Task: estimate the RPBE ΔSCF on r²SCAN+rVV10 geometries result for a Cl atom (in Cl3Mo; bonded to Mo) of the adsorbed product of the step MoCl4* → MoCl3* + Cl* (earlier: MoCl5 dissociates at its bond to Cl) on bare Co(0001) (coverage 1.19 per nm²) (remark: not checked against measurements; the product may have lower forms).
Answer: Cl 2p3/2 binding energy shift relative to Cl bonded to H in gas-phase HCl (work function of the adsorbate-free surface added) -4.24 eV

Task: estimate the PBEsol ΔSCF on r²SCAN+rVV10 geometries result for a Cl atom (in Cl2Si; bonded to Si, and to Ir of the surface) of reacted Si2Cl6 (split into Cl2Si (on Ir), Cl3Si (on Ir) and Cl (on Ir)) on adsorbate-free Ir(111) (surface coverage 0.98 nm⁻²) (remark: not checked against measurements; other products may be lower).
Answer: Cl 2p3/2 binding energy shift relative to Cl bonded to Si in gas-phase Si₂Cl₆ (work function of the adsorbate-free surface added) -1.97 eV

Q: What does r²SCAN ΔSCF on r²SCAN+rVV10 geometries give for a Cl atom (in Cl5Si2; bonded to Si; one of 5 alike) of reacted Si2Cl6 (split into Cl5Si2 (on O) and Cl (on Ga)) on amorphous InGaZnO₄ with 6.9 OH groups/nm² (surface coverage 0.86 nm⁻²) (remark: not checked against measurements; one small patch, and a learned potential made the glass; the surface is metastable, as it has a lower form; other products may be lower)?
A: The Cl 2p3/2 binding energy shift relative to Cl bonded to Si in gas-phase Si₂Cl₆ is -1.42 eV, the Cl 2p3/2 binding-energy shift excluding final-state relaxation, relative to Cl bound to Si in gaseous Si₂Cl₆ is -0.65 eV and the final-state term of ΔBE(Cl 2p3/2) vs. gas-phase Si₂Cl₆ (reference Cl bonded to Si) is -0.77 eV.

Task: estimate the PBEsol ΔSCF on r²SCAN+rVV10 geometries result for a Cl atom (bonded to Ta, and to Mo of the surface; one of 2 alike) of intact adsorbed TaCl5 on adsorbate-free Mo(110) (surface coverage 0.89 nm⁻²) (remark: not checked against measurements; at best metastable, as a reacted form is lower).
Answer: ΔEB(Cl 2p3/2) vs. TaCl₅(g) (Cl bound to Ta, 2.32 Å from its heavy neighbor) after adding the work function Φ of the adsorbate-free surface -1.90 eV

Task: estimate the r²SCAN ΔSCF on r²SCAN+rVV10 geometries result for a Cl atom (in Cl2Si; bonded to Si) of reacted SiCl4 (split into Cl2Si (on O and Ru) and 2 × Cl (on Ru)) on Ru(0001), with a quarter layer of O in hcp hollows (2×2) (coverage 0.99 per nm²) (remark: not checked against measurements; other products may be lower).
Answer: Cl 2p3/2 binding energy shift relative to Cl bonded to Si in gas-phase SiCl₄ (work function of the adsorbate-free surface added) -2.58 eV, ΔBE_initial(Cl 2p3/2) vs. Cl bonded to Si in SiCl₄(g), with Φ of the adsorbate-free surface added -0.43 eV and core-hole screening part of the Cl 2p3/2 CLS relative to Cl bonded to Si in an isolated SiCl₄ molecule, with the pre-adsorption surface work function added to the binding energy -2.15 eV

Task: estimate the PBEsol ΔSCF on r²SCAN+rVV10 geometries result for a Cl atom (bonded to Si, and to Si of the surface) of intact adsorbed SiMe3Cl on bare Si(100) p(2×2) surface with tilted dimers (surface coverage 0.85 nm⁻²) (remark: not checked against measurements; at best metastable, as a reacted form is lower).
Answer: Cl 2p3/2 XPS chemical shift from Cl bound to Si in gas-phase chlorotrimethylsilane (TMSCl) 0.05 eV

Task: estimate the RPBE ΔSCF on r²SCAN+rVV10 geometries result for a Cl atom (bonded to Ti of the surface) of reacted SiH2Cl2 (split into ClH2Si (on Ti) and Cl (on Ti)) on clean TiN(100) (surface coverage 0.86 nm⁻²) (remark: not checked against measurements; other products may be lower).
Answer: Cl 2p3/2 binding energy shift relative to Cl bonded to Si in gas-phase SiH₂Cl₂ (work function of the adsorbate-free surface added) -5.77 eV

Q: What does r²SCAN ΔSCF on r²SCAN+rVV10 geometries give for a Cl atom (bonded to Al, and to Ru of the surface; one of 2 alike) of intact adsorbed AlMeCl2 on clean RuAl(110) (surface coverage 1.00 nm⁻²) (remark: not checked against measurements; at best metastable, as a reacted form is lower)?
A: The core-level Cl 2p3/2 binding-energy shift (relative to Cl bonded to Al in gaseous AlMeCl2, after adding the adsorbate-free surface's work function) is -2.40 eV, the initial-state part of the Cl 2p3/2 shift (relative to Cl bonded to Al in gaseous AlMeCl2, after adding the adsorbate-free surface's work function) is 0.45 eV and the final-state (screening) part of the Cl 2p3/2 shift (relative to Cl bonded to Al in gaseous AlMeCl2, after adding the adsorbate-free surface's work function) is -2.85 eV.

Q: What does HSE06 ΔSCF on r²SCAN+rVV10 geometries give for a Cl atom (bonded to Al, and to Si of the surface) of intact adsorbed AlMe2Cl on dried amorphous SiO2, with strained, exposed Si and 1.4 free OH per nm² (coverage 0.69 per nm²) (remark: not checked against measurements; one small patch, and a learned potential made the glass; the surface is metastable, as it has a lower form; at best metastable, as a reacted form is lower)?
A: The core-level Cl 2p3/2 binding-energy shift (relative to Cl bonded to Al in gaseous AlMe2Cl) is 1.13 eV.

Q: What does PBEsol ΔSCF on r²SCAN+rVV10 geometries give for a Cl atom (bonded to Si of the surface) of reacted WOCl4 (split into Cl3OW (on Ni and Si) and Cl (on Si)) on bare NiSi(010), in the setting Pnma, whose b is the shortest axis (coverage 0.89 per nm²) (remark: not checked against measurements; the thin slab distorts; the surface is metastable, as it has a lower form; other products may be lower)?
A: The Cl 2p3/2 binding energy shift relative to Cl bonded to W in gas-phase WOCl₄ (work function of the adsorbate-free surface added) is -2.81 eV.

Q: What does PBEsol ΔSCF on r²SCAN+rVV10 geometries give for a Cl atom (in Cl3Hf; bonded to Hf) of the adsorbed product of the step O-H* + HfCl4 → O-HfCl3* + HCl on (11̄02) face of alpha-phase Al₂O₃, hydroxylated to 4.1 terminally bound and 4.1 bridge-bonded OH per nm² (surface coverage 0.82 nm⁻²) (remark: not checked against measurements; the product may have lower forms)?
A: The Cl 2p3/2 binding energy shift relative to Cl bonded to Hf in gas-phase HfCl₄ is -2.37 eV.

Q: What does PBEsol ΔSCF on r²SCAN+rVV10 geometries give for a Cl atom (in AlCl2; bonded to Al, and to Zn of the surface) of the adsorbed product of the step O-H* + AlCl3 → O-AlCl2* + HCl on hydroxylated w-ZnO(0001) with a bridging OH coverage of 5.6 nm⁻² (surface coverage 0.92 nm⁻²) (remark: not checked against measurements; the slab has an unscreened polarization field; the product may have lower forms)?
A: The Cl 2p3/2 binding energy shift relative to Cl bonded to Al in gas-phase AlCl₃ is -3.80 eV.

Q: What does HSE06 ΔSCF on r²SCAN+rVV10 geometries give for a Cl atom (bonded to Mo, and to Mg of the surface) of intact adsorbed MoO2Cl2 on clean MgO(100) (surface coverage 0.71 nm⁻²) (remark: not checked against measurements; a bond of the surface opens)?
A: The Cl 2p3/2 binding energy shift relative to Cl bonded to Mo in gas-phase MoO₂Cl₂ is -3.33 eV.

Task: estimate the r²SCAN ΔSCF on r²SCAN+rVV10 geometries result for a Cl atom (bonded to Al, and to Al of the surface; one of 2 alike) of intact adsorbed AlCl3 on adsorbate-free Al(111) (surface coverage 0.91 nm⁻²) (remark: not checked against measurements).
Answer: Cl 2p3/2 binding energy shift relative to Cl bonded to Al in gas-phase AlCl₃ (work function of the adsorbate-free surface added) -3.14 eV, ΔBE_initial(Cl 2p3/2) vs. Cl bonded to Al in AlCl₃(g), with Φ of the adsorbate-free surface added -0.34 eV and core-hole screening part of the Cl 2p3/2 CLS relative to Cl bonded to Al in an isolated AlCl₃ molecule, with the pre-adsorption surface work function added to the binding energy -2.80 eV

Q: What does r²SCAN ΔSCF on r²SCAN+rVV10 geometries give for a Cl atom (in Cl2HHfO; bonded to Hf, and to Hf of the surface) of the adsorbed product of the step O-HfCl3* + H2O → O-HfCl2(OH)* + HCl (earlier: HfCl4 binds at O-H and loses Cl as HCl) on hydroxylated (1̄11) surface of monoclinic HfO₂ with 2.3 terminal and 2.3 bridging OH groups per nm² (surface coverage 0.76 nm⁻²) (remark: not checked against measurements; the product may have lower forms)?
A: The Cl 2p3/2 binding energy shift relative to Cl bonded to Hf in gas-phase HfCl₄ is -2.46 eV, the Cl 2p3/2 binding-energy shift excluding final-state relaxation, relative to Cl bound to Hf in gaseous HfCl₄ is -1.29 eV and the final-state term of ΔBE(Cl 2p3/2) vs. gas-phase HfCl₄ (reference Cl bonded to Hf) is -1.17 eV.

Q: What does HSE06 ΔSCF on r²SCAN+rVV10 geometries give for a Cl atom (no bond to the surface; accepting 2 H bonds from O) of reacted SiMe3Cl (split into C3H9Si (on O) and Cl (with no bond to the surface)) on OH- and H-passivated Ge(100)-2×1 (one of each per dimer, OH lining one side of the row and H the other) (surface coverage 0.78 nm⁻²) (remark: not checked against measurements; other products may be lower)?
A: The Cl 2p3/2 XPS chemical shift from Cl bound to Si in gas-phase chlorotrimethylsilane (TMSCl) is -3.06 eV.